compound  space group  system  measured  theory  remark  result
Cd3SSe2  Cc  -  -  PBE+D3(BJ)  doubtful: it includes the strain energy of another functional's geometry  energy relative to the Imm2 order -0.425 meV/atom
BaSrHfZrO6  Pmmm, orthorhombic  -  -  PBEsol  doubtful  hole mass (harmonic mean over directions) 1.249 m_e
PbTiO3  P4mm, tetragonal  -  electronic permittivity = 7 (300 K), refractive index = 2.75 (tetragonal, at 589 nm)  LDA  -  lowest optical phonon at the zone centre (negative if imaginary) 73.49 cm⁻¹; mean electronic relative permittivity 7.615; long-wavelength refractive index (mean over directions) 2.760
Nb8As3P5  Cm  +3% biaxial strain in the (001) plane  -  PBEsol  -  volume 17 Å³ per atom
InGaAl2O6  R3, rhombohedral  R3 order with 88% unlike pairs  -  r2SCAN  -  volume 10 Å³ per atom
NbWZrS6  -  sheet, on the lattice of NbWReS6  -  PBE  -  density of states within about 0.2 eV of the Fermi level 0.421 states/eV per atom
SiGe3O8  C2, monoclinic  +3% uniaxial strain along [100]  -  PBEsol  -  mean electron mass 0.51 electron masses
InGaPAs  R3m, rhombohedral  +0.75% uniaxial strain along [11-20]  -  MACE-MPA-0 (machine-learned potential)  -  energy relative to the unstrained cell 0.336 meV/atom; uniaxial stress, positive in tension 0.568 GPa
In2SeS  P-6m2, hexagonal  P-6m2 order with 0% unlike pairs  -  LDA  doubtful: it includes the strain energy of another functional's geometry  energy relative to the P-6m2 order with 33% unlike pairs -0.619 meV/atom
TiV2TaO8  Pm  -  -  PBE  -  density 5.811 g/cm³; mean distance to the nearest neighbour 1.935 Å; lattice constant a 4.676 Å; lattice constant b 2.986 Å; lattice constant c 9.388 Å; β of the conventional cell 91.00 °
rocksalt BeSe  -  -  -  PBEsol  -  volume 14 Å³ per atom
MgCdTe2  P4/mmm, tetragonal  -1.5% uniaxial strain along [001], other dimensions held  -  r2SCAN  -  calculated band gap 0.0 eV